Crystal  System  Theory  Remark  Result
amorphous indium gallium zinc oxide with an atomic ratio of In:Ga:Zn = 2:3:1  O atom (of a hydroxyl; neighbours Ga at 1.88 Å (which has 5 O), In at 2.21 Å (6 O); H at 0.971 Å; 0.97 Å from the defect) at interstitial H (charge +1; as a hydroxyl; nearest metals Ga at 2.4 Å, In at 2.4 Å, Zn at 2.5 Å, Ga at 2.6 Å and Ga at 2.9 Å), broadening width 1 eV, energies corrected to reproduce the experimental peak in ZnO  r2SCAN with half a core hole  such values missed their lab check; a learned potential made the glass  photon energy at which the O K-edge absorption cross section first reaches 0.25 Mb 534.17 eV; intensity-weighted mean energy of the O K-edge absorption (528–548 eV) 540.22 eV; O K-edge XAS peak position (1st of 3 peaks) 536.8 eV; position of the 2nd of 3 oxygen K-edge absorption peaks 539.6 eV; E_peak (O K-edge absorption, peak 3 of 3) 542.9 eV
amorphous Ga-Zn oxide (Ga:Zn = 5:1)  O atom (neighbours Ga at 1.83 Å (which has 4 O), Ga at 1.87 Å (5 O), Ga at 1.88 Å (4 O)), defect-free, quenched sample 4, 1 eV broadening, energy scale calibrated to ZnO's measured peak  LAK with a full core hole on r2SCAN geometries  such values missed their lab check; a learned potential made the glass  photon energy at which the O K-edge absorption cross section first reaches 0.25 Mb 533.36 eV; intensity-weighted mean energy of the O K-edge absorption (528–548 eV) 538.87 eV; O K-edge XAS peak position (1st of 2 peaks) 536.1 eV; position of the 2nd of 2 oxygen K-edge absorption peaks 538.4 eV
amorphous In-Ga-Zn oxide (In:Ga:Zn = 5:1:6)  mean spectrum of 8 random O atoms, defect-free, quenched sample 6, 1 eV broadening, energy scale calibrated to ZnO's measured peak  r2SCAN with half a core hole  such values missed their lab check; a learned potential made the glass  photon energy at which the O K-edge absorption cross section first reaches 0.25 Mb 531.61 eV; intensity-weighted mean energy of the O K-edge absorption (528–548 eV) 538.60 eV; O K-edge XAS peak position (1st of 2 peaks) 534.3 eV; position of the 2nd of 2 oxygen K-edge absorption peaks 537.2 eV
amorphous In2O3  O atom (neighbours In at 2.11 Å (which has 5 O), In at 2.19 Å (6 O), In at 2.31 Å (6 O), In at 2.34 Å (6 O), In at 2.62 Å (6 O); 2.44 Å from the defect) at an O vacancy (charge +2; the missing O was bonded to 3 In; nearest metals In at 2.2 Å, In at 2.3 Å, In at 2.4 Å, In at 3.1 Å and In at 3.2 Å), broadening width 1 eV, energies corrected to reproduce the experimental peak in ZnO  r2SCAN with a full core hole  such values missed their lab check; a learned potential made the glass  photon energy at which the O K-edge absorption cross section first reaches 0.25 Mb 531.63 eV; intensity-weighted mean energy of the O K-edge absorption (528–548 eV) 537.99 eV; O K-edge XAS peak position (1st of 2 peaks) 533.6 eV; position of the 2nd of 2 oxygen K-edge absorption peaks 538.6 eV
amorphous indium zinc oxide with an atomic In:Zn ratio of 1:2  O atom (neighbours Zn at 1.99 Å (which has 4 O), Zn at 2.01 Å (4 O), Zn at 2.01 Å (4 O), In at 2.08 Å (4 O); 2.63 Å from the defect) at an O vacancy (charge 0; the missing O was bonded to 2 In and 1 Zn; nearest metals In at 1.6 Å, Zn at 1.6 Å, In at 2.1 Å, Zn at 2.9 Å and Zn at 3.2 Å), broadening width 1 eV, energies corrected to reproduce the experimental peak in ZnO  r2SCAN with a full core hole  such values missed their lab check; a learned potential made the glass  photon energy at which the O K-edge absorption cross section first reaches 0.25 Mb 531.22 eV; intensity-weighted mean energy of the O K-edge absorption (528–548 eV) 538.47 eV; O K-edge XAS peak position (1st of 2 peaks) 535.7 eV; position of the 2nd of 2 oxygen K-edge absorption peaks 537.3 eV
amorphous indium gallium zinc oxide with an atomic ratio of In:Ga:Zn = 2:1:2  O atom (neighbours Zn at 1.96 Å (which has 4 O), Zn at 2.09 Å (4 O), In at 2.18 Å (5 O), In at 2.20 Å (5 O)), no defects, quench #5, broadening = 1 eV, energy calibrated to expt. ZnO peak  LAK with a full core hole on r2SCAN geometries  such values missed their lab check; a learned potential made the glass  photon energy at which the O K-edge absorption cross section first reaches 0.25 Mb 531.52 eV; intensity-weighted mean energy of the O K-edge absorption (528–548 eV) 538.24 eV; O K-edge XAS peak position (1st of 3 peaks) 533.5 eV; position of the 2nd of 3 oxygen K-edge absorption peaks 535.5 eV; E_peak (O K-edge absorption, peak 3 of 3) 539.4 eV
amorphous indium gallium zinc oxide with an atomic ratio of In:Ga:Zn = 1:4:1  O atom (neighbours Ga at 1.85 Å (which has 4 O), Ga at 1.95 Å (5 O), In at 2.10 Å (5 O); 2.66 Å from the defect) at an O vacancy (charge 0; the missing O was bonded to 3 In and 1 Ga; nearest metals Ga at 1.6 Å, In at 1.8 Å, In at 2.6 Å, In at 2.7 Å and Ga at 3.2 Å), broadening width 1 eV, energies corrected to reproduce the experimental peak in ZnO  LAK with a full core hole on r2SCAN geometries  such values missed their lab check; a learned potential made the glass  photon energy at which the O K-edge absorption cross section first reaches 0.25 Mb 532.02 eV; intensity-weighted mean energy of the O K-edge absorption (528–548 eV) 538.77 eV; O K-edge XAS peak position (1st of 3 peaks) 534.5 eV; position of the 2nd of 3 oxygen K-edge absorption peaks 539.2 eV; E_peak (O K-edge absorption, peak 3 of 3) 542.0 eV
amorphous indium gallium zinc oxide with an atomic ratio of In:Ga:Zn = 2:1:1  O atom (of a hydroxyl; neighbours Ga at 1.98 Å (which has 4 O), Zn at 2.26 Å (5 O), In at 2.28 Å (6 O); H at 1.016 Å; 1.02 Å from the defect) at interstitial H (charge +1; as a hydroxyl; nearest metals Ga at 2.3 Å, Zn at 2.5 Å, In at 2.7 Å, Ga at 2.7 Å and Zn at 2.8 Å), broadening width 1 eV, energies corrected to reproduce the experimental peak in ZnO  LAK with a full core hole on r2SCAN geometries  such values missed their lab check; a learned potential made the glass  photon energy at which the O K-edge absorption cross section first reaches 0.25 Mb 533.70 eV; intensity-weighted mean energy of the O K-edge absorption (528–548 eV) 539.49 eV; O K-edge XAS peak position (1st of 3 peaks) 536.8 eV; position of the 2nd of 3 oxygen K-edge absorption peaks 539.0 eV; E_peak (O K-edge absorption, peak 3 of 3) 545.5 eV
amorphous gallium zinc oxide with an atomic Ga:Zn ratio of 2:1  O atom (neighbours Ga at 1.81 Å (which has 4 O), Zn at 1.90 Å (4 O), Zn at 1.90 Å (4 O); 3.13 Å from the defect) at an O vacancy (charge +2; the missing O was bonded to 2 Ga and 2 Zn; nearest metals Ga at 2.1 Å, Zn at 2.2 Å, Ga at 2.4 Å, Ga at 3.5 Å and Zn at 3.5 Å), broadening width 1 eV, energies corrected to reproduce the experimental peak in ZnO  LAK with a full core hole on r2SCAN geometries  such values missed their lab check; a learned potential made the glass; includes a lasting rearrangement of the glass  photon energy at which the O K-edge absorption cross section first reaches 0.25 Mb 532.10 eV; intensity-weighted mean energy of the O K-edge absorption (528–548 eV) 538.60 eV; position of the only O K-edge absorption peak 537.5 eV
amorphous indium gallium oxide with an atomic In:Ga ratio of 3:1  O atom (neighbours Ga at 1.98 Å (which has 4 O), Ga at 2.08 Å (5 O), In at 2.24 Å (5 O), In at 2.29 Å (5 O); 2.19 Å from the defect) at an O vacancy (charge +2; the missing O was bonded to 2 In and 1 Ga; nearest metals In at 2.3 Å, Ga at 2.3 Å, In at 2.4 Å, Ga at 3.2 Å and In at 3.4 Å), broadening width 1 eV, energies corrected to reproduce the experimental peak in ZnO  r2SCAN with half a core hole  such values missed their lab check; a learned potential made the glass; includes a lasting rearrangement of the glass  photon energy at which the O K-edge absorption cross section first reaches 0.25 Mb 531.45 eV; intensity-weighted mean energy of the O K-edge absorption (528–548 eV) 538.41 eV; O K-edge XAS peak position (1st of 2 peaks) 534.0 eV; position of the 2nd of 2 oxygen K-edge absorption peaks 538.8 eV
amorphous indium gallium zinc oxide with an atomic ratio of In:Ga:Zn = 1:2:1  O atom (neighbours Ga at 1.82 Å (which has 4 O), Ga at 1.94 Å (5 O), In at 2.05 Å (5 O)), no defects, quench #7, broadening = 1 eV, energy calibrated to expt. ZnO peak  r2SCAN with a full core hole  such values missed their lab check; a learned potential made the glass  photon energy at which the O K-edge absorption cross section first reaches 0.25 Mb 532.35 eV; intensity-weighted mean energy of the O K-edge absorption (528–548 eV) 538.85 eV; O K-edge XAS peak position (1st of 3 peaks) 534.9 eV; position of the 2nd of 3 oxygen K-edge absorption peaks 537.9 eV; E_peak (O K-edge absorption, peak 3 of 3) 542.2 eV
amorphous indium gallium zinc oxide with an atomic ratio of In:Ga:Zn = 3:1:2  O atom (neighbours Ga at 1.98 Å (which has 4 O), Zn at 2.11 Å (4 O), In at 2.12 Å (5 O), Ga at 2.22 Å (5 O); 2.39 Å from the defect) at an O vacancy (charge 0; the missing O was bonded to 3 In and 1 Ga; nearest metals In at 1.5 Å, Ga at 1.8 Å, In at 2.3 Å, In at 2.4 Å and Zn at 3.0 Å), broadening width 1 eV, energies corrected to reproduce the experimental peak in ZnO  r2SCAN with half a core hole  such values missed their lab check; a learned potential made the glass; it may ionize in a larger cell  photon energy at which the O K-edge absorption cross section first reaches 0.25 Mb 530.95 eV; intensity-weighted mean energy of the O K-edge absorption (528–548 eV) 538.52 eV; O K-edge XAS peak position (1st of 3 peaks) 534.9 eV; position of the 2nd of 3 oxygen K-edge absorption peaks 537.5 eV; E_peak (O K-edge absorption, peak 3 of 3) 545.5 eV